Computed values

| crystal | method | d(Al-S) to the leaving ligand in the reactant [Å] | overall Wiberg-Mayer bond order between the leaving ligand and the rest of the complex | inverse compliance constant of the breaking bond [N/m] | total Bader charge of the departing ligand in the reactant complex [e] | unrelaxed electronic dissociation energy [kJ mol⁻¹] |
|---|---|---|---|---|---|---|
| gas-phase reaction AlMe2(StBu) → AlMe2 + StBu | PBE0-D3(BJ) | 2.186 | 1.09 | 210 | -0.78 | 387 |
| gas-phase reaction AlH3(SMe2) → AlH3 + Me2S | PBE0-D3(BJ) | 2.438 | 0.52 | 76 | 0.02 | 117 |
| gas-phase reaction AlMeCl2(SMe2) → AlMeCl2 + Me2S | PBE0-D3(BJ) | 2.427 | 0.50 | 81 | 0.04 | 142 |